Formula; Space group; Case; Method; Remark; Bulk modulus K [GPa]
orthorhombic Ti₆CrSb₂; Amm2; -; MACE-MPA-0 (machine-learned potential); doubtful: it relaxed to a cell whose proportions differ from the given one's by over 8%; 114
monoclinic CdZn₅STe₃Se₂; Pm; -; PET-OMat-S (machine-learned potential); -; 47
Hf3Ru2Ni; I4/mmm; I4/mmm order with 67% unlike pairs; MACE-MPA-0 (machine-learned potential); -; 172
rhombohedral Bi₂S₂Se; R3m; -; PET-OMAD-S+D3(BJ) (machine-learned potential); -; 45
orthorhombic Sc₂PSe; Pmmn; -; PBEsol; -; 95
SrAgBi; P-6m2; -; PET-MAD-S 1.6 (machine-learned potential); -; 39
triclinic AlSeF; P-1; lattice parameters set to AlTeF values; optPBE-vdW; -; 6
hexagonal Ni₂SnSb; P-6m2; -; PBEsol; -; 132